Ba3Sb2O8 (space group R-3m)
functional: DFT-r2SCAN
cell volume per atom: 18 Å^3/atom

junction between Al₀.₆₂₅Ga₀.₃₇₅N and GaN (substrate: GaN(0001))
functional: HSE06 + SOC
conduction band lineup (GaN measured from Al₀.₆₂₅Ga₀.₃₇₅N): -0.726 eV
calculated bandgap of Al₀.₆₂₅Ga₀.₃₇₅N: 4.31 eV
calculated bandgap of GaN: 3.22 eV

W(100) [Pm3̄n] deposited on Lu₂Ti₂O₇(100) [Fd3̄m]
functional: r²SCAN+rVV10
smallest cross-interface atomic separation: 1.89 Å
potential step due to the interface dipole: 0.0687 eV

Fm-3m Mg2Si(110) on R-3m RbNdO2(0001), fit 2
functional: r²SCAN+rVV10
work of separation: 0.217 J m⁻²
smallest cross-interface atomic separation: 3.72 Å
potential step due to the interface dipole: 1.64 eV

Zr₂N₂S(0001) [P6₃/mmc]/ZnO(101̄0) [P6₃mc] stack
functional: r²SCAN+rVV10 with HSE06 band edges
valence band lineup (Zr₂N₂S measured from ZnO): 1.57 eV
conduction band lineup (Zr₂N₂S measured from ZnO): 0.479 eV

MoSi₂(110) [I4/mmm] on a Si₃Ge(110) [P4̄m2] [diamond structure (100)] substrate
functional: r²SCAN+rVV10 with HSE06 band edges
remark: this method failed a lab check: a barrier's change between two metals on one substrate
Schottky barrier Φ_n: 0.404 eV
Schottky barrier Φ_p: 0.421 eV

Al₂O₃–Ru₃Ca interface
functional: DFT-r2SCAN
remark: a learned potential made the glass; this method failed a lab check: effective work function on HfO₂
effective work function (EWF): 3.40 eV

Nb3Fe on amorphous SiO2
functional: r²SCAN with HSE06 band edges
remark: a learned potential made the glass; doubtful
Schottky barrier Φ_p: 5.27 eV